Computed values

amorphous Si21.4Y14.3O64.3
functional: r²SCAN
remark: a learned potential made the glass
low-frequency dielectric constant: 9.67